{"formula": "MgO (magnesium oxide)", "case": "Sr_{Mg} defect, neutral, 1e20 defects/cm³, 300 K, relaxation-time approximation", "xc": "HSE06 (partly with r²SCAN force constants) + T-matrix and Boltzmann transport", "remark": "the same calculation in r2SCAN missed its lab check", "50% accumulation frequency of the lattice thermal conductivity [THz]": 6.1, "phonon mean free path Λ corresponding to a normalized cumulative thermal conductivity of 50% [nm]": 27}
{"formula": "wurtzite GaN", "sg": "P63mc", "case": "K on Ga's site, charge -2, no free-carrier scattering, 1e20 defects/cm³, 300 K, relaxation-time approximation", "xc": "r²SCAN + T-matrix and Boltzmann transport", "remark": "this method missed its lab check on dopants that give free carriers; the defect's scattering is probably a little low", "50% accumulation frequency of the lattice thermal conductivity [THz]": 2.0, "phonon mean free path Λ corresponding to a normalized cumulative thermal conductivity of 50% [nm]": 540}